## AgNbSeS2 [Cmc2_1, No. 36]
LDA results
remark: doubtful: it includes the strain energy of another functional's geometry
mixing energy relative to AgNbSe3 and AgNbS3 in the Cmcm structure: -6.309 meV atom⁻¹